{"compound": "MoN", "space_group": "Pnma, #62", "system": "interstitial C diffusion, C displacing N from its lattice site at rest, top saddle point for migration within (100), 2 N neighbours of C", "method": "DFT-r2SCAN", "remark": "rough, from a coarse k-mesh", "relaxation volume [Å³]": 10.3}
{"compound": "BN", "space_group": "F4̄3m, #216", "system": "interstitial Ga diffusion, path: the lowest for long-range travel, charge +1", "method": "DFT-HSE06", "remark": "a rival form or path lies close; not checked against measurements", "lowest principal value of the saddle's elastic dipole less the ground state's orientation average (positive if it expands the crystal) [eV]": -29.4, "middle principal value of the saddle's elastic dipole less the ground state's orientation average (positive if it expands the crystal) [eV]": -4.9, "highest principal value of the saddle's elastic dipole less the ground state's orientation average (positive if it expands the crystal) [eV]": 35.6}
{"compound": "hydroxylated rutile-phase SnO₂(110) with 4.7 on-top OH and 4.7 bridging OH per square nanometre", "system": "O atom (in HO2; bonded to O, and to Sn of the surface; accepting an H bond from O) of the adsorbed product of the step OH* + H2O2 → OOH* + H2O, surface coverage 0.78 nm⁻²", "method": "PBEsol ΔSCF on r²SCAN+rVV10 geometries", "remark": "its lab check passed, but had no case like this; the product may have lower forms", "core-level O 1s binding energy (from the vacuum level of the adsorbate-free surface, calibrated to one measured line) [eV]": 537.32, "core-level O 1s binding-energy shift (relative to the substrate's own line) [eV]": 1.38}
{"compound": "cubic Y₂O₃", "space_group": "Ia3̄, #206", "system": "Sc_Y, most stable geometry for each charge state", "method": "DFT-r2SCAN", "remark": "not checked against measurements", "transition level above valence band (0/-1) [eV]": 4.63, "pressure coefficient of the transition level's height above the valence band (0/-1) [meV/GPa]": 21, "pressure coefficient of the transition level's depth below the conduction band (0/-1) [meV/GPa]": 6}
{"compound": "a single Rh adatom at a B step (with a triangular microfacet) of Hf(0001)", "method": "transition-state theory on PBEsol", "remark": "the same calculation in r2SCAN+rVV10 missed its lab check on barriers", "rate per path of descending the step by a hop (25 °C) [s⁻¹]": 1.1e-17, "rate per path of descending the step by a hop (100 °C) [s⁻¹]": 8.9e-12, "rate per path of descending the step by a hop (250 °C) [s⁻¹]": 4.8e-05, "rate per path of descending the step by a hop (400 °C) [s⁻¹]": 0.26}
{"compound": "Nb-doped Cu(111) (one substitutional Nb in the topmost layer)", "method": "RPBE on rescaled rev-vdW-DF2 geometries", "remark": "the same calculation in rev-vdW-DF2 missed its lab check on pure metals", "substitution energy (Nb taken from solid Nb, Cu returned to solid Cu) [eV]": 1.57, "segregation energy (from the like site 4.1 Å deep, negative if this site is favored) [eV]": 0.40}
{"compound": "amorphous In-Ga-Zn oxide (In:Ga:Zn = 3:2:1)", "system": "Ga atom (bonded to 4 O and 1 H; to 4 O without the defect; 1.92 Å from the defect) at interstitial H (charge -1; as H on metal; nearest metals Ga at 1.7 Å, Ga at 1.9 Å, Ga at 2.8 Å, Ga at 2.9 Å and In at 3.3 Å)", "method": "LAK on r²SCAN geometries", "remark": "such values missed their lab check; a learned potential made the glass; usually not the lowest form at this charge", "quadrupole coupling C_Q of ⁷¹Ga [MHz]": 15.8}
{"compound": "isolated W adatom on Al(111) with 25% Cu in the top layer", "method": "r²SCAN+rVV10", "remark": "this method missed its lab check on metal adatoms; the adatom is metastable, as it's lower once it enters or rearranges the surface; the added element's arrangement is assumed", "adsorption energy from the free atom (negative if bound) [eV]": -3.423}
{"compound": "H₃PO₄(aq) + Si(SiH₃)(OSiH₃)₃(aq) → Si(SiH₃)(OSiH₃)₂(OP(O)(OH)₂)(aq) + SiH₃(OH)(aq)", "system": "non-ionized species at 1 mol·L⁻¹ in pure water, solvent not modeled explicitly", "method": "PBE0-D3(BJ)/SMD//B3LYP-D4", "remark": "checked against only a few measurements", "Gibbs energy of reaction at 25 °C [kJ/mol]": 14.4}
{"compound": "ferroelectric orthorhombic HfO₂", "system": "Al_Hf-F_O, charge +1, spin 1/2, on the O site with 3 Hf at a mean 2.10 Å, about C1 symmetry, nucleus: O with 1 Al at 1.98 Å, 2 Hf at 2.08 to 2.25 Å and 1 O at 2.26 Å, 2.26 Å from the atom with the most spin", "method": "DFT-HSE06", "remark": "a lower, rearranged state exists; the electron may be partly the host's own", "principal ¹⁷O hyperfine value (smallest in size) [MHz]": -8.63, "principal ¹⁷O hyperfine value (middle in size) [MHz]": -9.56, "principal ¹⁷O hyperfine value (largest in size) [MHz]": -150, "core-polarization part of the isotropic ¹⁷O hyperfine coupling [MHz]": 39.9}
{"compound": "gallium zinc oxide (amorphous, 1 Ga per 1 Zn)", "system": "O atom (bonded to 2 Ga and 1 Zn; 1.98 Å from the defect) at an O vacancy holding two H (charge +2; as one H on metal and a hydroxyl; the missing O was bonded to 1 Ga and 2 Zn; nearest metals Ga at 1.7 Å, Zn at 2.1 Å, Zn at 2.1 Å, Zn at 2.9 Å and Zn at 3.8 Å)", "method": "DFT-r2SCAN", "remark": "not checked against measurements; a learned potential made the glass; without the cell's charged background, about 0.2 eV higher per unit of positive charge; with the core hole its sign may differ", "initial-state O 1s binding-energy shift (relative to its element's mean in the defect-free film) [eV]": -0.32, "initial-state O 1s binding-energy shift (relative to the same atom without the defect) [eV]": 0.48}
{"compound": "2H-AlN", "system": "Ca_Al-Hf_Al, charge +1, spin 1/2, about C1 symmetry, nucleus: Ca with 5 N at 2.16 to 2.76 Å, part of the defect, 2.19 Å from the atom with the most spin", "method": "DFT-HSE06", "remark": "the isotropic part lacks core polarization", "isotropic ⁴³Ca hyperfine coupling a [MHz]": -17.9, "axial ⁴³Ca hyperfine coupling b (A∥ = a + 2b) [MHz]": -8.93}
{"compound": "W", "space_group": "Im3̄m, #229", "system": "ordered alloy with Au substituting for 1 of 16 W atoms, W₁₅Au (Pm-3m), neutral cell, [100] uniaxial tension with lateral and shear stresses relaxed", "method": "DFT-r2SCAN", "distance between the W-W neighbours that the load stretches most (at 0% tensile strain) [Å]": 3.214, "distance between the W-W neighbours that the load stretches most (at 1% tensile strain) [Å]": 3.250, "distance between the W-W neighbours that the load stretches most (at 2.5% tensile strain) [Å]": 3.306, "distance between the W-W neighbours that the load stretches most (at 5% tensile strain) [Å]": 3.401, "distance between the W-W neighbours that the load stretches most (at 7.5% tensile strain) [Å]": 3.498, "distance between the W-W neighbours that the load stretches most (at 10% tensile strain) [Å]": 3.598}
{"compound": "the second transition state in the aqueous cleavage of the Mo-O bond of MoO2(OH)-OMoO2OH (a cluster model of MoO3) by HF2⁻", "system": "no further explicit waters, etchant at 1 mol/L, a path on which the metal first binds the new group; at this point: Mo-F forms, Mo-O breaks and H transfer", "method": "B3LYP-D4/C-PCM", "Mo-O distance (bond to the leaving group) [Å]": 2.393, "magnitude of the imaginary frequency [cm-1]": 290, "Mo-F distance (forming bond) [Å]": 2.370, "angle between the forming bond and the bond to the leaving group [degrees]": 83}
{"compound": "F-43m phase of BAs with Be-for-B substitution at 3.12% of the B positions (doping level 1.1×10²¹ cm⁻³)", "system": "neutral dopants in a periodic supercell, undoped r2SCAN lattice parameters, without SOC", "method": "DFT-r2SCAN", "remark": "the same calculation in HSE06 missed its lab check", "optical effective mass of the holes [m_e]": 0.352, "unscreened plasma energy [eV]": 2.11}
{"compound": "gaseous MnCp(CO)(OH2)", "system": "name: aqua(carbonyl)(cyclopentadienyl)manganese", "method": "ωB97X-D3(BJ)", "remark": "a ground state's spin is unsure", "Hirshfeld charge on the Mn atom [e]": 0.22, "Hirshfeld charge on the cyclopentadienyl ligand [e]": -0.20, "Hirshfeld charge on the carbonyl ligand [e]": -0.19, "Hirshfeld charge on the aqua ligand [e]": 0.17, "Hirshfeld spin population on the Mn atom": 4.07, "Hirshfeld spin population on the cyclopentadienyl ligand": 0.20}